First-principles data

Compound  Space group  Functional  Result
tetragonal C4H2P2OCl4  P-421m  r2SCAN+rVV10 shifted to the HSE06 gap  refractive index in the long-wavelength limit 1.81; ε_∞ 3.27; index of refraction at 589 nm 1.86; long-wavelength Δn 0.023; optical birefringence at 589 nm 0.012; Abbe number (ν_d) 21
CsRbWS4  P21/m  r2SCAN+rVV10 shifted to the HSE06 gap  refractive index in the long-wavelength limit 2.16; ε_∞ 4.68; index of refraction at 589 nm 2.32; long-wavelength Δn 0.036; optical birefringence at 589 nm 0.055; Abbe number (ν_d) 8.1
monoclinic Sr2AgMoO6  P21/c  r2SCAN shifted to the HSE06 gap  refractive index in the long-wavelength limit 2.92; ε_∞ 8.52; index of refraction at 589 nm 1.80; long-wavelength Δn 0.482; optical birefringence at 589 nm 0.260; direct absorption edge (α = 1 μm⁻¹) 1.52 eV
orthorhombic Rb2NaInAs2  Ibam  r2SCAN+rVV10 shifted to the HSE06 gap  refractive index in the long-wavelength limit 2.67; ε_∞ 7.11; index of refraction at 589 nm 3.15; long-wavelength Δn 0.152; optical birefringence at 589 nm 0.234; direct absorption edge (α = 1 μm⁻¹) 1.53 eV
Na2LaYO4  P2/m  r2SCAN shifted to the HSE06 gap  refractive index in the long-wavelength limit 1.83; ε_∞ 3.36; index of refraction at 589 nm 1.86; long-wavelength Δn 0.103; optical birefringence at 589 nm 0.111; Abbe number (ν_d) 39
tetragonal AgZn2GaO4  I-42m  r2SCAN shifted to the HSE06 gap  refractive index in the long-wavelength limit 2.04; ε_∞ 4.16; index of refraction at 589 nm 2.32; long-wavelength Δn 0.020; optical birefringence at 589 nm 0.123; direct absorption edge (α = 1 μm⁻¹) 1.97 eV
monoclinic ordered Cs0.5Rb0.5BeBr3  C2/c  r2SCAN+rVV10 shifted to the HSE06 gap  refractive index in the long-wavelength limit 1.63; ε_∞ 2.65; index of refraction at 589 nm 1.65; long-wavelength Δn 0.072; optical birefringence at 589 nm 0.078; Abbe number (ν_d) 40
triclinic C17H17ClO4  P-1  r2SCAN+rVV10 shifted to the HSE06 gap  refractive index in the long-wavelength limit 1.79; ε_∞ 3.19; index of refraction at 589 nm 1.85; long-wavelength Δn 0.340; optical birefringence at 589 nm 0.411; Abbe number (ν_d) 15
ZnMn3O10  P1  r2SCAN+U+rVV10 shifted to the HSE06 gap  refractive index in the long-wavelength limit 2.05; ε_∞ 4.21; index of refraction at 589 nm 2.14; long-wavelength Δn 0.320; optical birefringence at 589 nm 0.364; Abbe number (ν_d) 16
orthorhombic FrZnCmS3  Cmcm  r2SCAN+rVV10 shifted to the HSE06 gap  refractive index in the long-wavelength limit 2.22; ε_∞ 4.91; index of refraction at 589 nm 2.32; long-wavelength Δn 0.112; optical birefringence at 589 nm 0.136; Abbe number (ν_d) 16
Li4DyY3S8  R-3m  r2SCAN shifted to the HSE06 gap  refractive index in the long-wavelength limit 2.32; ε_∞ 5.36; index of refraction at 589 nm 2.43; long-wavelength Δn 0.088; optical birefringence at 589 nm 0.108; Abbe number (ν_d) 15
monoclinic ordered Cs0.5Rb0.5FeSe2  C2  r2SCAN+rVV10 shifted to the HSE06 gap  refractive index in the long-wavelength limit 2.32; ε_∞ 5.40; index of refraction at 589 nm 2.65; long-wavelength Δn 0.264; optical birefringence at 589 nm 0.424; direct absorption edge (α = 1 μm⁻¹) 2.37 eV
trigonal BaUNbO6  P-31c  r2SCAN+U shifted to the HSE06 gap  refractive index in the long-wavelength limit 1.98; ε_∞ 3.92; index of refraction at 589 nm 2.03; long-wavelength Δn 0.162; optical birefringence at 589 nm 0.181; Abbe number (ν_d) 29
rhombohedral Na3GdI3Br3  R3  r2SCAN+rVV10 shifted to the HSE06 gap  refractive index in the long-wavelength limit 1.78; ε_∞ 3.17; index of refraction at 589 nm 1.81; long-wavelength Δn 0.003; optical birefringence at 589 nm 0.004; Abbe number (ν_d) 33
monoclinic SrNi2(AsO4)2·2H2O  C2/m  r2SCAN+U shifted to the HSE06 gap  refractive index in the long-wavelength limit 1.76; ε_∞ 3.11; index of refraction at 589 nm 1.78; long-wavelength Δn 0.034; optical birefringence at 589 nm 0.035; Abbe number (ν_d) 50
triclinic C8H20N22O6  P-1  r2SCAN+rVV10 shifted to the HSE06 gap  refractive index in the long-wavelength limit 1.76; ε_∞ 3.11; index of refraction at 589 nm 1.81; long-wavelength Δn 0.336; optical birefringence at 589 nm 0.392; Abbe number (ν_d) 21
monoclinic Rb3GaS3  C2/m  r2SCAN+rVV10 shifted to the HSE06 gap  refractive index in the long-wavelength limit 1.90; ε_∞ 3.60; index of refraction at 589 nm 1.96; long-wavelength Δn 0.068; optical birefringence at 589 nm 0.079; Abbe number (ν_d) 21
GdCrF6  R-3  r2SCAN+U shifted to the HSE06 gap  refractive index in the long-wavelength limit 1.49; ε_∞ 2.23; index of refraction at 589 nm 1.50; long-wavelength Δn 0.007; optical birefringence at 589 nm 0.007; Abbe number (ν_d) 71
Sr7Pd4O15  Pc  r2SCAN shifted to the HSE06 gap  refractive index in the long-wavelength limit 2.32; ε_∞ 5.39; index of refraction at 589 nm 2.50; long-wavelength Δn 0.125; optical birefringence at 589 nm 0.188; direct absorption edge (α = 1 μm⁻¹) 2.72 eV
monoclinic ScOF  P21/c  r2SCAN shifted to the HSE06 gap  refractive index in the long-wavelength limit 1.78; ε_∞ 3.15; index of refraction at 589 nm 1.80; long-wavelength Δn 0.073; optical birefringence at 589 nm 0.079; Abbe number (ν_d) 46
triclinic C15H18O4S  P-1  r2SCAN+rVV10 shifted to the HSE06 gap  refractive index in the long-wavelength limit 1.71; ε_∞ 2.93; index of refraction at 589 nm 1.74; long-wavelength Δn 0.129; optical birefringence at 589 nm 0.143; Abbe number (ν_d) 34
triclinic Sr2MoO5  P1  r2SCAN shifted to the HSE06 gap  refractive index in the long-wavelength limit 1.92; ε_∞ 3.69; index of refraction at 589 nm 1.97; long-wavelength Δn 0.042; optical birefringence at 589 nm 0.049; Abbe number (ν_d) 24
triclinic LiBi2Cl7  P-1  r2SCAN shifted to the HSE06 gap+SOC  refractive index in the long-wavelength limit 2.08; ε_∞ 4.32; index of refraction at 589 nm 2.19; long-wavelength Δn 0.063; optical birefringence at 589 nm 0.078; Abbe number (ν_d) 12
monoclinic SrCr2(SeO3)4  P2/m  r2SCAN+U shifted to the HSE06 gap  refractive index in the long-wavelength limit 1.89; ε_∞ 3.59; index of refraction at 589 nm 1.93; long-wavelength Δn 0.078; optical birefringence at 589 nm 0.083; Abbe number (ν_d) 36